r2SCAN meta-GGA predicts that Ca5As3H (P63/mcm, No. 193) has a heat of formation of -1.3 eV atom⁻¹. r²SCAN+rVV10 gives BaEr2Te4 (Pnma, No. 62) a heat of formation of -1.8 eV atom⁻¹.